PbRbSbBr₂Cl₄ in C2 was studied in PET-MAD-S 1.6 (machine-learned potential), where its V/N equals 37.2 Å³/atom.
Mg4SSe2Te in R3m was studied in PET-OMat-S (machine-learned potential), where its C44 equals 11.83 GPa, its Poisson's ratio (Voigt–Reuss–Hill average) equals 0.349, its speed of sound (longitudinal, polycrystalline) equals 4.468 km/s, its shear sound speed (polycrystalline) equals 2.153 km/s and its elastic Debye temperature θD equals 238.3 K.
Within RS-DDH, K₂SeO₃ in P-3m1 is found to have a computed electronic band gap of 7.63 eV.
C15 NbCr2 in Fd-3m (+1.6% uniaxial strain along [001]) was studied in DFT (PBEsol), where its wavenumber of the lowest-lying optical phonon at the Brillouin zone centre (negative if imaginary) equals 189.2 cm⁻¹.
Within optB88-vdW, TaV3In2C2 in P3m1 is found to have a V/N of 14.2 Å³/atom.
Within DFT (PBEsol), BiRu₂Mn in Fm-3m is found to have a wavenumber of the lowest-lying optical phonon at the Brillouin zone centre (negative if imaginary) of 162.0 cm⁻¹.
MgYCu4 in F-43m was studied in hybrid DFT (HSE06), where its wavenumber of the lowest-lying optical phonon at the Brillouin zone centre (negative if imaginary) equals 117.3 cm⁻¹.
BiLaRb₂S₄ in P2/m was studied in r2SCAN+D4, where its heat of formation equals -1.61 eV/atom.
AlPd₂Sr in P6₃/mmc was studied in DFT (r2SCAN), where its density equals 6.182 g cm⁻³, its mean nearest-neighbour (NN) spacing equals 2.740 angstrom, its unit cell dimension a equals 4.341 angstrom, its unit cell dimension c equals 10.78 angstrom and its Sr-site bond length averaged over the 14 nearest neighbours equals 3.453 angstrom.
WNb₂ in I4/mmm was studied in HISS, where its V/N equals 17.1 Å³/atom.
Zn₄Nb₃Hf in I4/mmm was studied in DFT (r2SCAN), where its V/N equals 16.3 Å³/atom.
Within DFT (PBEsol), Al₂GaN₃ in I-4m2 (under uniaxial strain of -3% in the [001] direction) is found to have a strain-induced change in total energy of 4.802 meV per atom and a stress along the uniaxial loading direction (positive for tension) of -4.478 GPa.
silicon ditelluride (SiTe₂) in Ibam was studied in r2SCAN+D3(BJ), where its computed minimum direct band gap equals 0.499 eV.
Bi₃Sb₂Se in P-3m1 was studied in PET-MAD-S 1.6 (machine-learned potential), where its wavenumber of the lowest-lying optical phonon at the Brillouin zone centre (negative if imaginary) equals -71.22 cm⁻¹.
Within hybrid DFT (HSE06), Ga₄NP₂Sb in P3m1 (under uniaxial strain of +2% in the [1-100] direction) is found to have a density of states within about 0.2 eV of the Fermi energy of 0.067 states/eV per atom, a strain-induced change in total energy of 1.739 meV per atom and a stress along the uniaxial loading direction (positive for tension) of 1.156 GPa.
Within rVV10, CdI2-type silicon disulfide (under uniaxial strain of +1% in the [11-20] direction) is found to have a strain-induced change in total energy of 0.981 meV per atom and a stress along the uniaxial loading direction (positive for tension) of 1.664 GPa.
Within hybrid DFT (HSE06), InCuPdHf in F-43m is found to have a density of states within about 0.2 eV of the Fermi energy of 0.283 states/eV per atom, a Fermi velocity averaged over the Fermi surface of 6.233 10⁵ m/s, a shear modulus (VRH average) of 46.84 GPa, a polycrystalline Young's modulus (Hill) of 126.6 GPa, a C11 of 168.4 GPa and a C12 of 127.9 GPa.
Cu₂ScLaO₂Te₂ in P4mm was studied in optPBE-vdW, where its average electron effective mass equals 0.94 m₀.
Within PET-MAD-S 1.6 (machine-learned potential), Mg4HgS5 in R3m is found to have a V/N of 23.4 Å³/atom.
Ni₂BaGe₂O₇ in I4/mmm was studied in SevenNet-0 (machine-learned potential) (remark: not the ground state), where its V/N equals 11.3 Å³/atom.
AcCsSSe in R3m was studied in AM05, where its average electron effective mass equals 0.58 m₀.
Within DFT (r2SCAN), LiIn2BiI6 in R3 is found to have a wavenumber of the lowest-lying optical phonon at the Brillouin zone centre (negative if imaginary) of 17.95 cm⁻¹.
Within hybrid DFT (HSE06), TiSn₂O₄ in P-3m1 is found to have a V/N of 17.0 Å³/atom.
BiCa₂ScO₆ in R3 (applied [0001]–[11-20] shear of +1.12%) was studied in DFT (PBEsol) (remark: without LO-TO splitting), where its top zone-centre optical mode equals 653 cm⁻¹.
Within DFT (r2SCAN), silver orthoarsenate (Ag₃AsO₄) in R3c is found to have a heat of formation of -0.75 eV/atom. When Ag3AsO4 (P-43n) is measured, the formation enthalpy is -634.3 kJ/mol (298 K).
Within hybrid DFT (HSE06), CuAgF₆ in P312 is found to have a max. atomic spin moment ms of 1.250 μ_B.
Within DFT (PBEsol), Tl₂YLuTe₃S in Pm is found to have a wavenumber of the lowest-lying optical phonon at the Brillouin zone centre (negative if imaginary) of 25.49 cm⁻¹.
manganese hexafluorozirconate (MnZrF₆) in Fm-3m (in the MnTiF₆ lattice) was studied in PET-OMat-S (machine-learned potential) (remark: without LO-TO splitting), where its top zone-centre optical mode equals 725 cm⁻¹.
Ga₂InAlN₂As₂ in Pm was studied in PET-OMat-S (machine-learned potential), where its V/N equals 17.9 Å³/atom.
Within DFT-LDA, HgPb₃STe₃ in Pm (remark: doubtful: it includes the strain energy of another functional's geometry) is found to have a heat of formation of -0.21 eV/atom.
Within DFT (PBEsol), MoK₂F₅ in P4/mmm (remark: not the ground state; doubtful: two programs disagree under PBEsol) is found to have a max. atomic spin moment ms of 1.850 μ_B.
Within DFT-LDA, Sc6In3PN2 in C2/m (remark: doubtful: it includes the strain energy of another functional's geometry) is found to have a heat of formation of -1.24 eV/atom.